First-principles data

Formula	System	Theory	Remark	Vertical level for charge +1 → 0 above the VBM of monolayer MoS<sub>2</sub> [eV]	Franck-Condon shift in the final state of the +1 → 0 charge transition [eV]	ΔQ between the relaxed geometries of charge states +1 and 0 [amu^½ Å]
S on O's site near the interface of amorphous HfO2 on monolayer MoS2	6.0 Å into the amorphous HfO2 from interface 1, at a site bonded to 3 Hf	HSE06+D3(BJ)	one site in one model; a metastable level; this method missed its lab check; includes rebonding	1.60	1.17	5.5